crystal & space group & case & method & remark & result \\
\hline
Cu3PtNiIr & No. 156 & m/n superlattice, m = 1, n = 1 & r²SCAN & doubtful: it includes the strain energy of another functional's geometry & formation energy per atom 0.0 eV/atom \\
CoFeSb2PS & No. 6 & m/n superlattice, m = 1, n = 1 & TPSS & - & magnetic moment 0.1 μ_B/atom \\
InTlY2O2Se2 & No. 25 & m/n superlattice, m = 2, n = 2 & MACE-MPA-0 (machine-learned potential) & - & formation energy per atom -1.7 eV/atom \\
SnZrS3Te & No. 3 & m/n superlattice, m = 2, n = 2 & r²SCAN & - & formation energy per atom -0.8 eV/atom \\